| Formula | Space group | Method | Remark | Net magnetic moment [μB/atom] |
|---|---|---|---|---|
| orthorhombic Tm₂Cu₂Pb | Cmmm | DFT (r2SCAN) | 4f moments left out | 0.00 |